Formula, Case, Functional, Remark, Result
scission of surface-bound Rh(CO)3 into surface-bound Rh(CO)2 and CO on Rh(111), -, rev-vdW-DF2, -, "TS Rh···O distance (bond cleavage) 3.22 Å; ν‡ (magnitude of the imaginary frequency, fixed slab) 63 cm⁻¹; net charge on the adsorbate at the saddle point (Bader partitioning) -0.47 e; zero-point vibrational energy correction to the forward reaction barrier -0.01 eV"
reaction Rh(acac)2* → Rh(acac)* + acac* on Al/Rh-terminated RhAl(110), acac: acetylacetonate, rev-vdW-DF2, "the barrier may be far too high, as the path may not begin at the reactant's lowest pose", "TS Rh···O distance (bond cleavage) 2.70 Å; ν‡ (magnitude of the imaginary frequency, fixed slab) 59 cm⁻¹; net charge on the adsorbate at the saddle point (Bader partitioning) -1.72 e; zero-point vibrational energy correction to the forward reaction barrier 0.03 eV"
reaction Rh(acac)* + H* → Rh* + Hacac* on Si-terminated MnP-type RhSi(011) (axes b < a < c), "Hacac: acetylacetone (enol), acac: acetylacetonate", rev-vdW-DF2, "the saddle is only one stage's, and another may be higher; the barrier may be far too high, as the path may not begin at the reactant's lowest pose; DFT didn't follow the whole path", "TS Rh···O distance (bond cleavage) 2.24 Å; O-H separation at the saddle point for the nascent bond 1.28 Å; ν‡ (magnitude of the imaginary frequency, fixed slab) 1004 cm⁻¹; net charge on the adsorbate at the saddle point (Bader partitioning) -0.95 e; zero-point vibrational energy correction to the forward reaction barrier -0.08 eV"